Computed values

MgTi3C (space group Pm-3m), Sn on the Mg site, 1 in 8 | HSE06 | energy of substitution -1.8 eV